Crystal & System & Method & Remark & E$_B$(In 3d5/2) (adsorbate-free surface E$_{vac}$ = 0, calibrated to one experimental line) [eV] \\
\hline
hydroxylated (111) surface of bixbyite-type In$_2$O$_3$ with a bridging OH coverage of 3.4 nm⁻² & surface In atom (bonded to 5 O, and to O of the adsorbate; 1.2 Å below the adsorbate-free surface's top heavy atom; In-O 2.10 to 2.34 Å, In-adsorbate O 2.33 Å) beside intact adsorbed HCOOH, θ = 0.56 nm⁻² & r2SCAN ΔSCF on r2SCAN+rVV10 geometries & its calibration, in a metal, may not carry over; at best metastable, as a reacted form is lower & 448.39 \\
hydroxylated wurtzite ZnO(10-10) with 3.0 terminal OH, 3.0 bridging OH and 3.0 H$_2$O per nm² & In atom (in C2H6In; bonded to 2 C, and to 2 O of the surface) of the adsorbed product of the step O-H* + InMe3 → O-InMe2* + CH4, θ = 0.75 nm⁻² & PBEsol ΔSCF on r2SCAN+rVV10 geometries & its lab check passed, but had no case like this; its calibration, in a metal, may not carry over; the product may have lower forms & 449.30 \\